Within r2SCAN, Hf41Si11N48 in the amorphous state (without spin polarization, covalent radii sum plus 0.45 Å tolerance for neighbours) (remark: a learned potential made the glass) is found to have a mean Hf-Hf coordination number of 8.65, an average number of N atoms in the first coordination shell of Hf of 4.78, an average number of Si atoms in the first coordination shell of Hf of 1.33, an average number of Hf atoms in the first coordination shell of N of 4.07, an average number of Si atoms in the first coordination shell of N of 0.24 and an average number of Hf atoms in the first coordination shell of Si of 5.11.